Mo substituting for Cu at the Σ5 (310)[001] symmetric tilt grain boundary in fcc Cu, one Mo atom per 0.20 nm² of boundary, pulled along its normal at 0 K with the lateral lattice held, 40-site bicrystal 3.6 Å across at its narrowest with boundaries 12 Å apart, strain counted from the clean bicrystal's length, tension positive
functional: r2SCAN meta-GGA
normal stress at 0% strain: -0.7 GPa
normal stress at 3% strain: 4.8 GPa
normal stress at 6% strain: 9.4 GPa
normal stress at 9% strain: 13.3 GPa
normal stress at 12% strain: 16.3 GPa
normal stress at 15% strain: 18.6 GPa